| Compound | Case | Method | Remark | Calculated Eg (counting any defect levels) [eV] |
|---|---|---|---|---|
| Mg-Ti co-doped h-BN-like AlN (16.7% Mg, 16.7% Ti of cation sites), constrained to be planar | εxx = εyy = 0% referred to the wurtzite phase's (0001) plane, one SQS realization, Al₃₂Mg₈Ti₈N₄₈ | r2SCAN | the same calculation in HSE06 missed its lab check | 0.66 |
| zinc and titanium co-doped zinc blende Al₀.₆₇Sc₀.₃₃N, 8.33 at.% Zn and 8.33 at.% Ti on the cation sublattice | fully relaxed Al₂₄Sc₁₆Ti₄Zn₄N₄₈ supercell, one special quasi-random structure | PBEsol | the same calculation in HSE06 missed its lab check | 1.79 |
| terbium-doped ZrO₂, monoclinic P21/c polymorph, 18.8% cation-site substitution, 4.69% of O sites vacant as compensation | fully relaxed Zr₂₆Tb₆O₆₁ supercell, one special quasi-random structure | PBEsol | not checked against measurements; 4f levels left out | 3.61 |
| Mg-Ti co-doped h-BN-like GaN (16.7% Mg, 16.7% Ti of cation sites), constrained to be planar | εxx = εyy = +2% referred to the wurtzite phase's (0001) plane, one SQS realization, Ga₃₂Mg₈Ti₈N₄₈ | r2SCAN | the same calculation in HSE06 missed its lab check | 1.23 |